SevenNet-0 (machine-learned potential) run on indium bismuth selenide (In4Bi3Se) in I-42m, #121 finished: Voigt–Reuss–Hill shear modulus = 7.99 GPa, polycrystalline Young's modulus (Hill) = 22.16 GPa, C11 = 41.51 GPa, C12 = 28.43 GPa, C13 = 28.04 GPa, C33 = 41.56 GPa
HSE run on 10H-ZnS, (0001) biaxial strain, ε = -0.8% finished: calculated band gap = 3.43 eV [measured: unstrained ZnS (phase not stated): band gap 3.6 eV (300 K)]
r²SCAN run on GaSnO3 in P-31m finished: hole effective mass (harmonic mean over directions) = 0.745 m₀
r²SCAN run on sodium yttrium gallium sulfide (Na2YGaS4) in I-4, #82 (remark: doubtful: two programs disagree under PBEsol) finished: lattice parameter c = 10.17 Å